With PET-OMat-S (machine-learned potential), we obtain for Cu6AgAuZn4 (I4/mmm) an incompressibility of 118 GPa.